First-principles data

Crystal; Case; Method; Interatomic distance between N and the closest of the oxygen atoms neighboring it or its unrelaxed position [Å]; N–O stretching force constant for the nearest O among the neighbors of N and of its initial site [eV/Å²]; Nitrogen–oxygen separation (2nd closest O atom neighbouring N or its initial position) [Å]; N–O bond-stretching force constant k (2nd closest O among the neighbours of N and of its original site) [eV/Å²]; Interatomic distance between N and the closest of the hafnium atoms neighboring it or its unrelaxed position [Å]; N–Hf stretching force constant for the nearest Hf among the neighbors of N and of its initial site [eV/Å²]
monoclinic hafnium(IV) oxide; nitrogen substituting for oxygen (N_O), threefold O site, charge +4, 1 unpaired electron, N relaxed off the site, like an interstitial beside a vacancy; r²SCAN; 1.35; 24.8; 1.38; 20.2; 2.33; 4.0